{"compound": "Ir5 Nb1 Zr6", "space_group": "Cmmm", "system": "193Ir Mössbauer effect", "method": "r²SCAN", "mean isomer shift δ with respect to metallic iridium [mm/s]": 1.53}
{"compound": "Cr5 Ir6 V1", "space_group": "Immm", "system": "193Ir Mössbauer effect", "method": "r²SCAN", "mean isomer shift δ with respect to metallic iridium [mm/s]": 1.16}
{"compound": "Tm4Ir7Ge6", "space_group": "Im-3m", "system": "193Ir Mössbauer spectrum", "method": "r²SCAN", "mean isomer shift δ with respect to metallic iridium [mm/s]": -0.20}
{"compound": "Ir3 Ru1 Ti4", "space_group": "Fmmm", "system": "193Ir Mössbauer effect", "method": "r²SCAN", "mean isomer shift δ with respect to metallic iridium [mm/s]": 1.44}
{"compound": "Td-NbIrTe4", "system": "193Ir Mössbauer effect", "method": "r²SCAN+rVV10", "mean isomer shift δ with respect to metallic iridium [mm/s]": -0.61}
{"compound": "Fe1 Ir3 Ti4", "space_group": "I4/mmm", "system": "193Ir Mössbauer effect", "method": "r²SCAN", "mean isomer shift δ with respect to metallic iridium [mm/s]": 1.67}
{"compound": "Y2FeIr4P3", "space_group": "P-4m2", "system": "193Ir Mössbauer spectrum", "method": "r²SCAN", "mean isomer shift δ with respect to metallic iridium [mm/s]": 0.08}
{"compound": "Co1 Fe1 Ir2 Mg2 Ta2", "space_group": "P-4m2", "system": "193Ir Mössbauer effect", "method": "r²SCAN", "mean isomer shift δ with respect to metallic iridium [mm/s]": 1.62}
{"compound": "Nb2FeIr5", "space_group": "Amm2", "system": "193Ir Mössbauer spectrum", "method": "r²SCAN", "mean isomer shift δ with respect to metallic iridium [mm/s]": 0.76}
{"compound": "In12 Ir7 Sr2", "space_group": "P-6", "system": "193Ir Mössbauer effect", "method": "r²SCAN", "mean isomer shift δ with respect to metallic iridium [mm/s]": 0.03}
{"compound": "Al5 Ir6 V1", "space_group": "Immm", "system": "193Ir Mössbauer effect", "method": "r²SCAN", "mean isomer shift δ with respect to metallic iridium [mm/s]": -0.35}
{"compound": "Al1 Ge3 Ir4 La2", "space_group": "P-4m2", "system": "193Ir Mössbauer effect", "method": "r²SCAN", "mean isomer shift δ with respect to metallic iridium [mm/s]": 0.27}
{"compound": "Al2 Fe1 Hf2 Ir2 Mg1", "space_group": "P-4m2", "system": "193Ir Mössbauer effect", "method": "r²SCAN", "mean isomer shift δ with respect to metallic iridium [mm/s]": 1.01}
{"compound": "Ca3Ir4Ga7", "space_group": "C2/m", "system": "193Ir Mössbauer spectrum", "method": "r²SCAN", "mean isomer shift δ with respect to metallic iridium [mm/s]": 0.86}
{"compound": "Ir9 Sc2 Y1", "space_group": "R-3m", "system": "193Ir Mössbauer effect", "method": "r²SCAN", "mean isomer shift δ with respect to metallic iridium [mm/s]": 0.93}
{"compound": "IrTe2", "space_group": "C2/m", "system": "193Ir Mössbauer spectrum", "method": "r²SCAN", "mean isomer shift δ with respect to metallic iridium [mm/s]": -0.68}